Simulation summary

Calculations on B1 Ba1 Cu1 La1 O5 (P4bm) with r²SCAN yield a fully quasi-harmonic mean linear thermal expansivity at T = 300 K computed with r2SCAN of 13.2 ppm/K and a fraction of the positive contribution to thermal expansion canceled by modes with negative Grüneisen parameters at 300 K (r2SCAN) of 0.00 %.